Simulation summary

cubic diindium trioxide, pair made of a hafnium-on-indium substitution and a fluorine interstitial, charge +1, spin 1/2, on the In site with 6 O at a mean 2.19 Å, about C1 symmetry, nucleus: In with 6 O at 2.09 to 2.23 Å, 2.13 Å from the atom with the most spin / HSE06 hybrid DFT (remark: a lower, rearranged state exists) / indium-115 quadrupole coupling constant eQV_zz/h 135 MHz / asymmetry parameter of the electric-field-gradient (EFG) tensor 0.57 / Voronoi spin population of the atom -0.005 electrons / net s-electron spin within the atom's projector augmented-wave sphere -0.004 electrons / N$_{p}$↑ − N$_{p}$↓ in the atom's PAW sphere -0.006 electrons